Compound, Symmetry, System, Functional, Remark, Result
LiSbSn2O6, "R3, no. 146", "tin-site indium (site 1 of 2), substituted fraction x = 1/6", revTPSS, doubtful: it includes the strain energy of another functional's geometry, substitution energy 0.6 eV
(10-10)-oriented Be2GaTi3 surface, "P-3m1, no. 164", 14.6 Å thick film, PBE, -, density of states within about 0.2 eV of the Fermi level 0.988 states/eV per atom
Ba6SiGeO10, "I-42m, no. 121", -, PBEsol, -, highest zone-centre vibration of the computed cell 866.4 cm⁻¹
Ti4GaAl3, Pmmm, -, MACE-MPA-0 (machine-learned potential), -, formation energy -0.4 eV/atom
Ta2NbSi6, C222, "neutral Si-on-Ta antisite, 36-atom cell", PBE, -, mean outward shift of the defect site's first shell of neighbours 0.002 Å; largest shift of a host atom 0.246 Å
InGaSb2, P3m1, -, PET-OMAD-S (machine-learned potential), -, shear modulus (Hill average) 21.16 GPa; Young's modulus (Hill average) 54.67 GPa; elastic constant C11 71.48 GPa; elastic constant C12 31.98 GPa; elastic constant C13 24.27 GPa; elastic constant C33 89.92 GPa
HfZr2TiN4, "Pmm2, no. 25", "neutral vacancy on the nitrogen sublattice (site 3 of 4), vs. pure elements, 32 atoms/cell", r2SCAN, -, formation energy 3.6 eV
PtSeTe, P3m1, -, PBEsol, -, volume 22 Å³/atom
(11-20)-oriented K2HCl surface, "R-3m, no. 166", 6.4 Å thick film, PET-OMAD-S (machine-learned potential), -, surface energy 0.3 J/m2
(11-20)-oriented HfTiVN3 surface, "P3m1, no. 156", 9.2 Å thick film, PBE, doubtful, surface energy 2.2 J/m2
Al5Ga3Te4Se4, -, "neutral aluminum-on-gallium antisite defect (next to 1 Al and 3 Se) in a sheet, vs. pure elements, 32 atoms/cell", PBEsol, -, formation energy -0.1 eV
MgCu2-type SrPt2, -, "strontium-site yttrium, substituted fraction x = 1/8", r2SCAN, -, lattice constant a 7.807 Å; mean distance from the doped site to its 16 nearest neighbours 3.235 Å; change in volume per atom -0.760 %